DFT results

compound, symmetry, system, method, result
Ag3Sn, Imm2, "(100) surface, 7.8 Å film", DFT-HSE06, electron work function 4.02 eV
Co2Hf3Ge4, C2/m, "(010) facet, film thickness 7.9 Å", DFT-HSE06, calculated energy band gap 0.00 eV